DFT results

| Formula | Method | Hirshfeld charge on the Ni in the first reactant [e] | Br-H distance (reacting bond in the second reactant) [Å] | Br-H Mayer bond order (reacting bond in the second reactant) | Hirshfeld charge on the Br in the second reactant [e] |
|---|---|---|---|---|---|
| the gas-phase oxidative addition Ni(CO)3 + HBr → NiHBr(CO)3 | ωB97X-D3(BJ) | -0.04 | 1.42 | 0.99 | -0.10 |